Within DFT (r2SCAN), the (100) surface of PtPd₃Ag₂ in P2₁/m, No. 11 (7.9 Å slab) is found to have an electronic DOS in a window of about ±0.2 eV centered on the Fermi energy of 0.968 states/eV per atom.

Within PBEsol+DMFT, As substituting for Co in MnCo2Ge in Fm-3m (12.5% As) is found to have a maximum long-time d-shell magnetic moment in the paramagnetic phase of 3.396 μ_B and a largest instantaneous d-shell moment m_inst of 3.575 μ_B.

Within hybrid DFT (HSE06), the (010) surface of Ca₂Pt₂GaSn₃ in Cm, No. 8 (6.6 Å slab) is found to have an electronic DOS in a window of about ±0.2 eV centered on the Fermi energy of 0.395 states/eV per atom.

Within DFT (LDA), the (100) surface of Ca2MgRh2 in P4/mbm (6.9 Å film) is found to have an electron work function of 3.23 eV.

Within r2SCAN+SOC, Ti₂Ag₃ in P4/nmm, No. 129 is found to have an electronic DOS in a window of about ±0.2 eV centered on the Fermi energy of 0.463 states/eV per atom, a max. atomic spin moment m_s of 0.611 μ_B and a maximum absolute site-resolved orbital moment m_orb of 0.004 μ_B.

The (110) surface of ScTa₄Fe₅ in P4/mmm, No. 123 (8.6 Å slab) was studied in DFT (r2SCAN) (remark: doubtful), where its E_surf equals 2.49 J/m2.

Within r2SCAN+rVV10, a neutral Ni-on-Cu antisite in RuNiCu in P3m1 (27-atom cell) is found to have an electronic DOS in a window of about ±0.4 eV centered on the Fermi energy of 1.168 states/eV per atom.

Hf₆PtSe₂ in P-62m, No. 189 was studied in PET-MAD-S 1.6 (machine-learned potential), where its second-order elastic constant C44 equals 75.80 GPa, its Voigt-Reuss-Hill Poisson ratio ν_VRH equals 0.303, its polycrystalline P-wave velocity equals 4.046 km s⁻¹, its transverse sound velocity v_t of the polycrystalline aggregate equals 2.152 km s⁻¹ and its Θ_D (elastic) equals 266.1 K.

The (001) surface of RhPt₂ in I4₁/amd, No. 141 (11.6 Å slab) was studied in DFT-PBEsol, where its electronic DOS in a window of about ±0.2 eV centered on the Fermi energy equals 1.930 states/eV per atom.

CaP₂ in P2₁/m, No. 11 was studied in DFT (r2SCAN), where its calculated band gap equals 0.00 eV.

The (001) surface of VNiGe in Pnma, No. 62 (7.0 Å slab) was studied in DFT (r2SCAN), where its avg. NN distance r_NN equals 2.386 angstrom, its vertical distance between the film's topmost and bottommost nuclei equals 6.000 angstrom and its separation of the closest pair of atoms equals 2.295 angstrom.

Within DFT-PBEsol, ordered Cd₀.₈Hg₀.₂O in C2/m, No. 12 is found to have a lowest optical phonon frequency at Γ (imaginary shown as negative) of 65.61 cm⁻¹.

Within DFT-PBEsol, a neutral Pd-on-Au antisite in PdAuIn₄ in P4/mmm, No. 123 (24-atom cell, chemical potentials of the pure elements) is found to have a formation enthalpy of -0.51 eV.

The (110) surface of CaMgYZn in F-43m, No. 216 (7.8 Å slab) was studied in SevenNet-l3i5 (machine-learned potential), where its E_surf equals 0.48 J/m2.

As substituting for Se (site 1 of 8) in ordered Cd₀.₈₇₅Zn₀.₁₂₅Se in Cm, No. 8 (1 out of 16) was studied in hybrid DFT (HSE06), where its calculated largest energy gap near the Fermi level equals 1.073 eV and its calculated energy gap between occupied and unoccupied states equals 0.000 eV.

Zr4Co3Rh3Ni6 in Fmmm was studied in DFT (r2SCAN) (remark: doubtful: it includes the strain energy of another functional's geometry), where its ΔH_f equals -0.42 eV per atom.

Within DFT-PBEsol, the (100) surface of Nb6VPd in I4/mmm (6.9 Å film) is found to have an electron work function of 4.49 eV.

Within DFT (LDA), the (11-20) surface of CsNiBr₃ in P6₃/mmc, No. 194 (7.4 Å slab) is found to have an electron affinity (EA) of 4.49 eV.

TaV₂Pt in Ama2, No. 40 was studied in SCAN+rVV10 (remark: doubtful: it includes the strain energy of another functional's geometry), where its ΔH_f equals -0.61 eV per atom.

Within DFT-PBEsol, a neutral H interstitial in CoNiSi4 in Pmmn (24-atom cell, from the pure elements) is found to have a formation enthalpy of 0.90 eV.

Na substituting for Ta in CuAl2-type Ta2Ni in I4/mcm (1 in 16) was studied in BEEF-vdW (remark: doubtful: it includes the strain energy of another functional's geometry), where its ΔE_sub equals 3.30 eV.

Within DFT-PBEsol, the (10-11) surface of Li₃In₂ in R-3m, No. 166 (3.9 Å slab) is found to have a calculated band gap of 0.00 eV.

Within BEEF-vdW, the (100) surface of MgLu₂Ge₂ in P4/mbm, No. 127 (14.1 Å slab) (remark: doubtful: it includes the strain energy of another functional's geometry) is found to have an E_surf of 1.39 J/m2.

A neutral P-on-Cd antisite in BaCdP₂O₇ in P-1, No. 2 (44-atom supercell) was studied in B3LYP, where its calculated largest energy gap near the Fermi level equals 3.114 eV, its calculated energy gap between occupied and unoccupied states equals 3.114 eV, its net μ_spin per cell equals 1 μ_B and its max. atomic spin moment m_s equals 0.262 μ_B.

The (11-20) surface of TaWMo2P4 in P3m1 (4.8 Å film) was studied in r2SCAN+SOC, where its electron work function equals 4.64 eV.

Within DFT-PBEsol, SnTe₅ in P2/m, No. 10 (remark: without LO-TO splitting) is found to have a highest Γ-point phonon frequency of 138 cm⁻¹.

As substituting for N (next to 1 Al and 3 In) in ordered In₀.₅Al₀.₅N in R3m, No. 160 (1 out of 16) was studied in WC (remark: doubtful: it includes the strain energy of another functional's geometry), where its ΔE_sub equals 4.09 eV.

Ca₂AgCu₄As₃ in C222, No. 21 was studied in DFT (r2SCAN), where its electronic DOS in a window of about ±0.4 eV centered on the Fermi energy equals 0.284 states/eV per atom.

Rh substituting for Al in MnAl in Pm-3m, No. 221 (1 out of 16) was studied in DFT (r2SCAN) (remark: doubtful), where its net μ_spin per cell equals 54.18 μ_B.

Within WC, the (11-20) surface of CaHfN2 in R-3m (11.4 Å film) is found to have an electron affinity (EA) of 2.04 eV.

The (001) surface of pyrite-type GeN₂ in Pa-3, No. 205 (9.4 Å slab) was studied in revTPSS (remark: doubtful: it includes the strain energy of another functional's geometry), where its E_surf equals 1.75 J/m2.

Within hybrid DFT (HSE06), the (010) surface of ordered AlAs₀.₅Sb₀.₅ in R-3m, No. 166 (7.6 Å slab) is found to have a calculated band gap of 0.00 eV.